Computed values

We ran r2SCAN-D4//ωB97X-D3(BJ) on the gas-phase dissociative electron attachment e⁻ + SiH(OEt)3 → Si(OEt)3⁻ + H (remark: not checked against measurements) and found that its thermochemical reaction threshold ΔE(0 K) is 2.63 eV.
We ran ωB97M-V/SMD//B3LYP-D4 on the aqueous cleavage of the B-O bond of B(OH)2-OSi(OH)3 (a cluster model of borosilicate glass) by HF with HCl (3 further explicit waters, etchant at 1 mol/L, its parts already together, an alternative to the lowest path found, associative path) (remark: this method missed its lab check) and found that its largest free energy barrier at 25 °C measured from the reactants or any preceding minimum is 38.1 kJ mol⁻¹.
We ran rev-vdW-DF2//r2SCAN+rVV10 on the etch step *WO2Cl + *Cl → WO2Cl2(g) (the W is an adatom, and takes Cl from the terrace) on W(110) with 0.9 Cl per nm² on its terrace (1.13 nm² cell) (remark: not checked against measurements) and found that its reaction energy to the separated products is 4.71 eV, its energy of reaction to the adsorbed products, desorption energy not included is 0.75 eV and its desorption energy (E_des) of the gas-phase product is 3.97 eV.
We ran LAK on r2SCAN geometries on an O atom (bonded to 3 In at 2.09 to 2.17 Å) in non-crystalline In–Ga–Zn oxide with [In]:[Ga]:[Zn] = 3:1:1 (defect-free, quenched sample 1) (remark: such values missed their lab check; a learned potential made the glass) and found that its ¹⁷O QCC (C_Q) is 3.93 MHz.
When an O atom (bonded to 1 In and 3 Ga; 3.34 Å from the defect) at interstitial H (charge +1; as a hydroxyl; nearest metals Ga at 2.3 Å, Zn at 2.4 Å, Ga at 2.5 Å, Ga at 2.9 Å and In at 3.3 Å) in non-crystalline In–Ga–Zn oxide with [In]:[Ga]:[Zn] = 2:1:2 is calculated with r²SCAN (remark: such values missed their lab check; a learned potential made the glass; includes a lasting rearrangement of the glass), the ¹⁷O QCC (C_Q) is -2.29 MHz and the η (EFG) is 0.38.
We ran HSE06 on an N vacancy near the pseudomorphic Al0.5Ga0.5N/GaN(0001) interface (1.0 Å into the Al0.5Ga0.5N from interface 1, the Ga face, (0001), of GaN against Al0.5Ga0.5N, at a site bonded to 1 Al + 3 Ga) (remark: one site in one model; a metastable level; this method missed its lab check) and found that its E(+3/+2) − EV, with EV of GaN is 0.50 eV, its trap level (+3/+2) below EC of GaN is 2.71 eV, its E(+3/+2) − EV, with EV of Al0.5Ga0.5N is 0.84 eV, its trap level (+3/+2) below EC of Al0.5Ga0.5N is 3.31 eV, its E(+2/+1) − EV, with EV of GaN is 0.43 eV and its trap level (+2/+1) below EC of GaN is 2.78 eV.
When a pair of neutral He and Sc atoms in vacuum (lowest electronic state found, relative to the separate atoms) is calculated with scalar-relativistic MP2 (remark: not checked against measurements), the energy relative to the separated atoms at R = 2 Å is 0.663 eV, the energy relative to the separated atoms at R = 2.2 Å is 0.487 eV, the energy relative to the separated atoms at R = 2.4 Å is 0.361 eV, the energy relative to the separated atoms at R = 2.6 Å is 0.261 eV, the energy relative to the separated atoms at R = 2.8 Å is 0.183 eV and the energy relative to the separated atoms at R = 3 Å is 0.124 eV.
We ran rev-vdW-DF2 on CH3C(C)CH* dissociation into CH3CC* and CH* on Ni(111) (remark: not checked against measurements) and found that its ΔE of reaction with adsorbates at infinite separation is 0.00 eV.
When the reaction P-O + H2 → P-H + H-O of one molecule with one P-O bond in phosphosilicate glass (PSG) with P:Si = 1:8 (Si32P4O74 model) (at one 1.58 Å bond picked for a low product, with the attacked P bonded to 4 O, and the leaving O to 1 P and 1 Si at an angle of 147° to the bond) is calculated with PBE0-D3(BJ) on r2SCAN+rVV10 geometries (remark: the glass is a bond-switching model; the highest of 2 saddles; the H passes by way of another atom; a higher saddle may lie on the way), the theoretical electronic gap of the cell at k = 0 in the transition state (TS) is 6.50 eV.
We ran RPBE on interstitial H segregated to the Al3Sc(111)/α-quartz SiO2(0001) interface with O termination of the SiO2 (one solute atom per 0.87 nm², matched at 3:4 surface cells, rotated by 30°, SiO2 strained by 1.7% and 1.7%) (remark: not checked against measurements; an idealized interface, with no sites tried inside the SiO2; the partner has distorted; a lower structure may exist) and found that its interstitial segregation energy from bulk Al3Sc at the lowest-energy segregation site (negative if exothermic) is -1.24 eV.
We ran r2SCAN on r2SCAN+rVV10 geometries on La in place of Hf paired with a vacancy of O at the 180° domain wall on (100) in polar orthorhombic (Pca21) HfO2 (with the tetragonal pattern kept and the polar layers in register, charge +1, defect at (0, 0, 0) and (0.25, -0.25, -0.25) of the non-polar parent's cell, 3-fold O site, one defect per 51 Å² of wall) (remark: not checked against measurements; uncorrected for its images' field, which can attract the wall) and found that its absolute energy difference between the two domains is 0.872 eV.
When a Cl atom (bonded to Zr, and to Al of the surface) of intact adsorbed ZrCl4 on amorphous Al2O3 with a surface fluorine density of 7.2 nm⁻² (coverage 0.90 per nm²) is calculated with PBEsol ΔSCF on r2SCAN+rVV10 geometries (remark: not checked against measurements; one small patch, and a learned potential made the glass; the surface is metastable, as it has a lower form; a bond of the surface opens), the chemical shift ΔEb of the chlorine 2p3/2 binding energy relative to chlorine bonded to zirconium in ZrCl4 vapour is -0.46 eV.
We ran HSE06 on r2SCAN geometries on an O atom (bonded to 2 In and 2 Zn; 3.18 Å from the defect) at an O vacancy (charge +2; the missing O was bonded to 1 Ga and 3 Zn; nearest metals Zn at 2.1 Å, Zn at 2.1 Å, Ga at 2.1 Å, Zn at 2.3 Å and Ga at 3.1 Å) in amorphous-phase InGaZnO4 (remark: such values missed their lab check; a learned potential made the glass) and found that its ¹⁷O QCC (C_Q) is -1.15 MHz.
When a 6-atom Pd cluster on the bare GaN(10-10) surface (lowest form found, unreacted with the surface) is calculated with r2SCAN+rVV10 (remark: this method missed its lab check; a larger cell may hold a lower, longer shape; this method wrongly makes the bulk metal magnetic), the energy per atom relative to the bulk metal is 0.90 eV.
We ran PBE0-D3(BJ) on gaseous MgCl(SH) and found that its μ is 0.87 D, its HOMO energy, E_HOMO is -7.47 eV, its theoretical HOMO-LUMO separation is 5.79 eV, its ZPE is 26.0 kJ mol⁻¹, its molar entropy under standard conditions of pressure, 298 K is 301 J/(mol K) and its harmonic wavenumber of the most intense infrared absorption is 592 cm⁻¹.
We ran transition-state theory on optB88-vdW//r2SCAN+rVV10 on H2 adsorbed on 0.25 ML O(hcp)/Ru(0001) in the (2×2) phase (1.01 nm² cell) (remark: not checked against measurements) and found that its Arrhenius activation energy for molecular desorption (250 °C) is 0.39 eV, its common logarithm of k_des in s⁻¹ for the molecularly adsorbed species leaving intact at 150 °C is 10.1, its common logarithm of k_des in s⁻¹ for the molecularly adsorbed species leaving intact at 250 °C is 11.0, its common logarithm of k_des in s⁻¹ for the molecularly adsorbed species leaving intact at 350 °C is 11.6 and its common logarithm of k_des in s⁻¹ for the molecularly adsorbed species leaving intact at 450 °C is 12.0.
We ran TASK on r2SCAN geometries on the β polymorph of Ga2O3 (C2/m) with 6.3×10²⁰ indium atoms per cm³ in place of 1.67% of its gallium atoms (periodic array of neutral dopants, site beside 6 O, at the undoped r2SCAN lattice, no spin-orbit coupling) (remark: the same calculation in HSE06 missed its lab check) and found that its theoretical Δ(EC − EV) on doping for the host-like band edges is 0.009 eV.
We ran HSE06 on r2SCAN geometries on an In atom (bonded to 6 O; 3.67 Å from the defect) at an O vacancy (charge 0; the missing O was bonded to 2 In and 2 Zn; nearest metals Zn at 1.5 Å, In at 1.9 Å, In at 2.4 Å, Zn at 2.6 Å and Zn at 3.0 Å) in a-InZnO (In:Zn = 1:3) (remark: such values missed their lab check, which had only other elements; a learned potential made the glass; it may ionize in a larger cell; includes a lasting rearrangement of the glass) and found that its indium-115 quadrupolar coupling C_Q is 116 MHz.
We ran PBE0-D3(BJ)//ωB97X-D3(BJ) on the gas-phase dissociative electron attachment e⁻ + nPrCHO → CH3CH2CH2CO + H⁻ (parent molecule: butanal) (remark: not checked against measurements) and found that its thermochemical reaction threshold ΔE(0 K) is 3.06 eV.
When an isolated slab with 8 metal-atom layers built from bulk ferroelectric Pca21 HfO2 in the (011) orientation (polar axis c, with 3 × (O added as a peroxide) on each face per 37 Å² cell) is calculated with PBEsol on r2SCAN+rVV10 geometries (remark: not checked against measurements), the relative energy of the parent bulk polymorph, referenced to bulk monoclinic P21/c is 60.0 meV per cation and the difference in vacuum energy level, positively poled face minus negatively poled face is -1.11 eV.
We ran transition-state theory on ωB97M-V//r2SCAN+rVV10 on the reaction Ru(chd)(CO)3 → Ru(chd)(CO)2* + CO (Ru(chd)(CO)3 = tricarbonyl(1,3-cyclohexadiene)ruthenium) on NH2/NH-terminated amorphous Si3N4 (4.3 NH2/nm², 4.3 NH/nm²) (1.16 nm² cell, gas at 10 Pa) (remark: r2SCAN+rVV10 missed its lab check on sticking probabilities; its edge-sharing tetrahedra may be unusually reactive; one patch of a glass that a learned potential made; the slab has a lower form) and found that its log10 of the site-normalized net reaction rate in s⁻¹ at 150 °C, with competing channels neglected is -10.5, its log10 of the site-normalized net reaction rate in s⁻¹ at 250 °C, with competing channels neglected is -8.6, its log10 of the site-normalized net reaction rate in s⁻¹ at 350 °C, with competing channels neglected is -7.3 and its log10 of the site-normalized net reaction rate in s⁻¹ at 450 °C, with competing channels neglected is -6.4.
When the gas-phase reaction CoCp(CO) + Si(OH)(OSiH3)3 → CoH(OSi(OSiH3)3)Cp(CO) (second reactant: a molecular model of a lone silanol; surface modeled: silica) is calculated with ωB97X-D3(BJ), the Hirshfeld (stockholder) charge of cobalt in the product is 0.13 e.
We ran RPBE on rescaled r2SCAN geometries on a freestanding 0.66-nm-thick (111)-oriented thin film of Rh (Fm-3m) (3 atomic layers, with 8 N atoms/nm² adsorbed in an ordered layer on the top face) (remark: functionals differ widely on its moments) and found that its highest atom-resolved magnetic moment is 0.00 Bohr magnetons.
We ran r²SCAN on a Ga atom (bonded to 5 O at 1.88 to 2.12 Å) in non-crystalline In–Ga–Zn oxide with [In]:[Ga]:[Zn] = 1:2:1 (defect-free, quenched sample 1) (remark: such values missed their lab check; a learned potential made the glass) and found that its gallium-71 quadrupolar coupling C_Q is 12.5 MHz and its η (EFG) is 0.71.